## Ag2AlO2 (P-3m1, #164)
r²SCAN results
net magnetization: 0.00 Bohr magnetons per atom

## ordered AgIn0.5Al0.5Te2 (P222_1, #17)
r²SCAN results
net magnetization: 0.00 Bohr magnetons per atom

## LiLaSnBi (P4/nmm, #129)
r²SCAN+rVV10 results
net magnetization: 0.00 Bohr magnetons per atom

## Ba3LaRuO6 (R-3c, #167)
r²SCAN results
remark: the magnetic order is undecided
net magnetization: 0.00 Bohr magnetons per atom

## Ni4SiB (P4/nbm)
r²SCAN results
net magnetization: 0.00 Bohr magnetons per atom

## CaSnO3 (Cmcm)
r²SCAN results
net magnetization: 0.00 Bohr magnetons per atom

## Mn2GaGe2N5 (C222, #21)
r²SCAN results
net magnetization: 0.00 Bohr magnetons per atom

## Sc5N4H (I4/m, #87)
r²SCAN results
net magnetization: 0.00 Bohr magnetons per atom

## InSiAsSe (R3m)
r²SCAN+rVV10 results
net magnetization: 0.00 Bohr magnetons per atom

## RuSiSe (P2_1/c, #14)
r²SCAN results
net magnetization: 0.00 Bohr magnetons per atom

## Mg12S23 (P3, #143)
HSE06 results
net magnetization: 0.00 Bohr magnetons per atom

## BaLa2O2F4 (I4/mmm, #139)
r²SCAN results
net magnetization: 0.00 Bohr magnetons per atom